Ba2Y2O5 in C2/m
functional: AM05
directionally averaged hole effective mass (harmonic mean): 1.342 m_0

SbInSe2Te in Cm
functional: r2SCAN+D3(BJ)
softest optical mode frequency at q = 0 (negative if unstable): 43.06 cm-1